Calculated properties

formula, space group, system, method, remark, result
"Si(111), with one H on each top Si atom, then modified (H replaced by I: 2.6 per nm²)", -, "recoil ejection of SiI from the surface, kick along the outward normal to the group SiI as a whole, which has 3 Si-Si bonds to the surface and whose Si lies 2.48 Å below the highest atom, 1.15 nm² cell at 0 K, one trajectory after a recoil of 29.13 eV, the departing fragment being the kicked atoms with any ligands that hung on them, less any that have broken away", r2SCAN molecular dynamics, -, peak force opposing the fragment's departure 4.77 eV/Å; rise of the departing fragment at the greatest force 1.22 angstrom
zinc-blende ZnS, F-43m, "interstitial Cl, in the lowest form on its migration path", PBEsol, a rival form or path lies close; not checked against measurements, "relaxation volume (charge state +1, electron reservoir at the VBM) 28.6 Å3; trace of the relaxation volume tensor for q = +1, E_F at the CBM 37.3 Å3"
"CNH2(a) → NH2(a) + C(a), CoSi2(110), Co/Si termination", -, -, r2SCAN+rVV10//rev-vdW-DF2, not checked against measurements, Δ_rE for separately adsorbed species -0.57 eV
4H-SiC, P6_3mc, "complex formed by a nitrogen atom occupying a carbon lattice site and a nitrogen interstitial, global-minimum configuration found for each charge state", DD-r2SCAN, its two charges lie on unlike sites or axes; not checked against measurements, ε(+/0) − E_v 0.96 eV; rate of change with pressure of E_T − E_V for the (+1/0) level 6 meV/GPa; rate of change with pressure of E_C − E_T for the (+1/0) level -3 meV/GPa
borophosphosilicate glass with three B and two P to 14 Si (modelled as Si28B6P4O75), -, "reaction Si-O + CH3OH → Si-OCH3 + H-O of one molecule with one Si-O bond, at one 1.62 Å bond picked as typical, with the attacked Si bonded to 4 O, and the leaving O to 2 Si at an angle of 143° to the bond", transition-state theory on r2SCAN+rVV10, not checked against measurements; the glass is a bond-switching model; may be several orders of magnitude too high; no tunnelling or back reaction, "log10 of the reaction rate constant k in s⁻¹ at 25 °C, starting from the molecular precursor state beside the bond -12.0; log10 per-bond rate (s⁻¹, equilibrated with 1 bar of gas, 25 °C) -22.8"
HfZrO4, Pc, "complex formed by a magnesium atom occupying a hafnium lattice site and an yttrium atom occupying a zirconium lattice site, polar orthorhombic phase, Hf and Zr in alternate (001) planes, charge -1, atom: Mg with 6 O at 1.99 to 2.22 Å, part of the defect", PBEsol ΔSCF on r2SCAN geometries, "such values missed their lab check, which had only other elements; the frozen core may make Mg's shifts 10 to 20% too large", Mg 2p core-level binding energy shift relative to substitutional Mg on the Hf site in charge state -2 0.14 eV
As on the Ga site near the interface of Al2O3 on As-terminated GaAs(001), -, "5.2 Å into GaAs from interface 2, lower As-terminated (001) GaAs against Al2O3, site bonded to 4 As", HSE06, one site in one model; this method missed its lab check, "Hubbard U of the defect level, U_eff, with q = +1 as the middle charge state 0.31 eV"
initially clean GaN(10-10) after adsorption of 6.1 Cl atoms per nm², -, cell area 0.99 nm², r2SCAN+rVV10, "a rebuilt layer, which a real surface needn't reach", "pre-modification mean Bader charge, lifted surface Ga bonded to 2 added Cl 1.55 e; final mean Bader charge on lifted surface Ga with 2 bonds to added Cl 1.65 e"
InGaZnO4, P2/m, "Si on Ga's site next to a vacancy of In, with its cations ordered, on the In site with 6 O neighbours at a mean 2.19 Å, net spin 2 μB at charge +2 and 1 μB at charge +1", DD-r2SCAN, the same atoms are lower as another defect; such values missed their lab check, emission FWHM at 0 K for electron capture in charge state +2 0.52 eV
rhombohedral BaTiO3, R3m, "Zr on Ti's site, with the pure elements as reservoirs", HSE06, a hybrid suits this metal reservoir poorly; not checked against measurements, "defect formation energy E^f for a mid-gap Fermi level -0.82 eV; most stable charge state with the Fermi level at midgap 0.00 e; E_f(q = 0, E_F = E_VBM) -0.82 eV"
zircon-type HfSiO4, -, "complex formed by a phosphorus atom occupying a silicon lattice site and a phosphorus atom occupying a silicon lattice site, global-minimum configuration found for each charge state", HSE06, the pair may not be bound; not checked against measurements, ε(2+/0) − E_v 5.48 eV; rate of change with pressure of E_T − E_V for the (+2/0) level 18 meV/GPa; rate of change with pressure of E_C − E_T for the (+2/0) level 7 meV/GPa
amorphous indium gallium oxide with an atomic In:Ga ratio of 1:2, -, "O atom (neighbours Ga at 1.86 Å (which has 4 O), Ga at 1.88 Å (3 O), Ga at 2.00 Å (5 O); 3.51 Å from the defect) at an O vacancy holding one H (charge 0; as H on metal; the missing O was bonded to 2 In and 2 Ga; nearest metals Ga at 1.8 Å, In at 2.0 Å, In at 2.3 Å, Ga at 2.5 Å and Ga at 3.7 Å)", r2SCAN, a learned potential made the glass; it may ionize in a larger cell; this form is never the stable one in HSE06, s-orbital spin population in the atom's PAW sphere 0.005 electrons; p component of the local spin magnetization in the PAW sphere 0.049 electrons
sublimation In2(hmds)4Cl2(s) → In2(hmds)4Cl2(g), -, "molecular crystal in the P-1 structure, primitive cell of 2 formula units", r2SCAN-D4//rev-vdW-DF2, the same calculation in rev-vdW-DF2 missed its lab check on differences between like compounds, magnitude of the static lattice energy (vibrations neglected) 156.8 kJ mol⁻¹; ΔH_sub(298 K) estimated as ΔE_static − 2RT 151.8 kJ mol⁻¹; van der Waals (D4) contribution to the static-lattice sublimation energy 130.0 kJ mol⁻¹
Cl on O's site in amorphous Ga-Zn oxide (Ga:Zn = 1:1), -, "at an O site originally bonded to Ga at 1.86 Å, Ga at 1.87 Å, Zn at 1.93 Å", HSE06 (relaxed in HSE06), "a learned potential made the glass; not checked against measurements; one site in one model; the ion has left its site, so it's more like an interstitial near a neutral vacancy", E_c − ε(+/−) -0.28 eV
amorphous In-Zn oxide (In:Zn = 1:2), -, "O atom (bonded to 2 In and 2 Zn; 2.46 Å from the defect) at an O vacancy (charge +2; the missing O was bonded to 2 In and 2 Zn; nearest metals Zn at 1.7 Å, In at 2.2 Å, In at 2.3 Å, Zn at 2.9 Å and Zn at 3.2 Å)", r2SCAN, such values missed their lab check; a learned potential made the glass, ¹⁷O quadrupolar coupling constant C_Q 2.85 MHz; electric-field-gradient (EFG) asymmetry η 0.58
reaction Rh(MeCp)(chd)* → Rh(cyclo[CH2CHCHCHCHCH])(MeCp)* + H* on Rh(100), -, "chd: 1,3-cyclohexadiene", rev-vdW-DF2, "this method missed its lab check; an adsorbed state has a lower form, perhaps behind a barrier; a lower path, on which other bonds change too, may exist", "E_TS − E_IS, with the adsorbed reactant as initial state 0.85 eV"
"a 4-atom Re cluster on a free monolayer of MoS2, with one top S in 16 missing", -, -, r2SCAN+rVV10, "this method missed its lab check; reactions weren't searched for, so a lower one may exist", energy of the surface-bond-breaking configuration relative to the lowest-energy intact configuration -0.93 eV
baddeleyite-type HfO2, -, "complex formed by a niobium atom occupying a hafnium lattice site and a missing oxygen atom, charge -2, spin 1/2, on the O site with 4 Hf at a mean 2.20 Å, about C1 symmetry, nucleus: O with 2 Hf at 2.01 to 2.02 Å and 1 Nb at 2.08 Å, 2.08 Å from the atom with the most spin", DD-PBE0 on HSE06 geometries, "the sign means little, as η is near 1", ¹⁷O quadrupolar coupling constant C_Q -1.00 MHz
α-cristobalite SiO2(101) surface with 4.9 single silanols/nm², -, "etch step (*O)2Si(OH)2 + H2O(g) → (*O)Si(OH)3 + *OH (H2O breaking the Si-O back bond, with a neighbouring group of the surface as the proton's relay; once the site has reacted with 1 H2O), in-plane cell area of 1.63 nm²", HSE06-D3(BJ)//r2SCAN+rVV10 with a ωB97M-V cluster correction, not checked against measurements, adsorption energy ΔE_ads of the unreacted species (more negative = more strongly bound) -0.68 eV; reaction energy ΔE_r (product relative to isolated reactants) -0.08 eV
diffusion of the pair of substitutional Ru and a vacancy on Rh sites along the Σ5 (310)[001] symmetric tilt grain boundary in CsCl-type RhAl, -, -, PBEsol, not checked against measurements, "[001] migration barrier 2.46 eV; [1-30] migration barrier 4.68 eV; lowest activation energy for migration along the boundary minus that in the bulk -1.67 eV; migration barrier in the easiest direction minus the bulk's, plus the segregation energy -1.85 eV"
elementary step CH3OH* → CH3* + OH* on Ru(0001) at an F precoverage of 11.8 nm⁻², -, A = 1.02 nm², RPBE//rev-vdW-DF2, -, "E_TS − E_IS, with the adsorbed reactant as initial state 2.74 eV; activation barrier for the back reaction starting from separately adsorbed products 1.18 eV; E_TS relative to the gas-phase reactant 2.20 eV; transition-state destabilization relative to the clean surface, both energies referenced to the gas (positive = less stable) 0.50 eV"
alpha-Al2O3, R-3c, "complex formed by a calcium atom occupying an aluminum lattice site and a hafnium atom occupying an aluminum lattice site, charge 0, atom: Hf with 6 O at 2.01 to 2.06 Å, part of the defect", HSE06 ΔSCF on r2SCAN geometries, "such values missed their lab check, which had only other elements; the frozen core may make Hf's shifts 10 to 20% too large", Hf 4f core-level binding energy shift relative to substitutional Hf on the Al site in charge state +1 -0.68 eV
amorphous gallium zinc oxide with an atomic Ga:Zn ratio of 2:1, -, "O atom (bonded to 2 Ga and 1 Zn; 2.84 Å from the defect) at an O vacancy holding one H (charge -1; as H on metal; the missing O was bonded to 2 Ga and 1 Zn; nearest metals Ga at 1.7 Å, Zn at 2.0 Å, Ga at 2.5 Å, Zn at 3.0 Å and Ga at 3.1 Å)", LAK on r2SCAN geometries, such values missed their lab check; a learned potential made the glass; metals trap two of the electrons, ¹⁷O quadrupolar coupling constant C_Q 5.21 MHz
the product complex of the gas-phase ligand exchange RhF6 + TiCl4 → RhClF5 + TiCl3F, -, quartet, ωB97X-D3(BJ), -, r_Rh–F (bond cleaved in the reaction) 4.38 angstrom; Mayer bond order (MBO) of the Rh–F bond cleaved during the reaction 0.00; r_Ti–Cl (bond cleaved in the reaction) 3.93 angstrom; Mayer bond order (MBO) of the Ti–Cl bond cleaved during the reaction 0.00; r_Rh–Cl (bond formed during the reaction) 2.25 angstrom; Mayer bond order of the new Rh–Cl bond made by the reaction 0.94
trigonal Si3N4, P31c, "α-Si3N4 structure type, [0001] uniaxial tensile loading, transverse and shear stresses relaxed", RPBE, -, tensile stress (true) at 15% extension 42.7 GPa; tensile stress (true) at 17.5% extension 46.9 GPa; tensile stress (true) at 20% extension 50.0 GPa; tensile stress (true) at 22.5% extension 52.3 GPa; tensile stress (true) at 24.3% extension 53.0 GPa; tensile stress (true) at 25% extension 53.1 GPa
CoCl adsorbed on Al/Co-terminated CoAl(110) precovered with 3.3 CH3CH(CH2)CH3 per nm², -, 0.91 nm² cell, rev-vdW-DF2, -, shortest Co-Co bond length at the adsorbate/surface interface 2.24 angstrom; shortest adsorbate-to-substrate Co–Al bond distance 2.59 angstrom; Co–Cl bond distance in the adsorbate 2.13 angstrom
α-Ga2O3 (R-3c) with Zr on 1.56% of the Ga sites (6.5×10²⁰ cm⁻³), -, "periodic array of neutral dopants, at the undoped r2SCAN lattice, no spin-orbit coupling", r2SCAN, the same calculation in HSE06 missed its lab check, "rigid-band conductivity effective mass of the pure host at the same free-electron density 0.374 m_0; unscreened ħω_p (undoped host, rigid bands, same electron concentration) 1.55 eV"
bixbyite In2O3, Ia-3, "rhodium atom occupying an indium lattice site, charge +1, spin 1/2, on the In site with 6 O at a mean 2.18 Å, about Ci symmetry", r2SCAN on HSE06 geometries, -, total indium spin population 0.02 electrons; total oxygen spin population 0.30 electrons; total rhodium spin population 0.69 electrons
amorphous indium zinc oxide with an atomic In:Zn ratio of 1:5, -, "H atom (neighbours Zn at 1.66 Å (which has 2 O), Zn at 1.69 Å (3 O); nearest O at 2.59 and 2.60 Å) at an O vacancy holding two H (charge 0; as two H on metals; the missing O was bonded to 4 Zn; nearest metals Zn at 1.7 Å, Zn at 2.0 Å, Zn at 2.1 Å, Zn at 2.6 Å and In at 3.1 Å)", r2SCAN, "such values missed their lab check, which had only other elements; a learned potential made the glass", nuclear quadrupole coupling constant C_Q of ²H 0.045 MHz; electric-field-gradient (EFG) asymmetry η 0.65
Zn2SnO4, P4122, "Ba on Zn's site, on the 4c site with 4 O neighbours at a mean 1.99 Å", HSE06, a charge may not be stable; the host's gap may be too narrow, ε(2+/+) − E_v 0.09 eV; E_c − ε(2+/+) 3.22 eV; ε(+/0) − E_v 0.19 eV; E_c − ε(+/0) 3.12 eV
amorphous indium zinc oxide with an atomic In:Zn ratio of 5:1, -, "O atom (bonded to 2 In and 2 Zn at 2.05 to 2.18 Å), no defects, quench #6", HSE06 on r2SCAN geometries, such values missed their lab check; a learned potential made the glass, ¹⁷O quadrupolar coupling constant C_Q -1.95 MHz
"ZrO2:S in the polar Pca21 orthorhombic phase, 3.12% anion-site substitution", -, "Zr32O62S2 simulation cell under stress-free conditions, homogeneous 180° switching through the Pbcm structure with oxygen crossing the metal-atom planes", LDA, not checked against measurements, "polarization switching barrier 91.4 meV per formula unit; reaction energy of polarization switching, E_final − E_initial, without dopant rearrangement 0.2 meV per formula unit; P_s along c (ΔP/2) 58.3 μC/cm2"